DFT results

Compound & Space group & Functional & Volume [Å³ per atom] \\
\hline
Ni$_3$TeSe & P2$_1$/m, no. 11 & r²SCAN+rVV10 & 15.7 \\